Calculated properties

With PBEsol (partly with r²SCAN force constants) + T-matrix and Boltzmann transport, we obtain for a palladium atom occupying a silicon lattice site (PdSi) in 4H-carborundum (space group No. 186) (4H phase, 1×10²⁰ cm⁻³ defects on Si h sites, charge state +2, without free-carrier scattering, orientationally averaged) (remark: the same calculation in r2SCAN missed its lab check on dopants that give free carriers; the defect's scattering is probably a little low; from a small supercell, whose images affect the defect strongly) a kL (T = 200 K) of 229 W/(m·K), a kL (T = 400 K) of 117 W/(m·K) and a kL (T = 600 K) of 82.2 W/(m·K).
Calculations on a cobalt atom occupying a zinc lattice site (CoZn) in IGZO (space group No. 160) (direction-averaged, ordered cell, neutral charge state with 3 unpaired electrons, n_def = 1×10^20 cm^-3) with r²SCAN + T-matrix and Boltzmann transport (remark: this method missed its lab check; leaves out scattering by the defect's spin or reorientation; the real, disordered material conducts heat much less well) yield a kL (T = 200 K) of 41.6 W/(m·K), a kL (T = 400 K) of 16.6 W/(m·K) and a kL (T = 600 K) of 10.3 W/(m·K).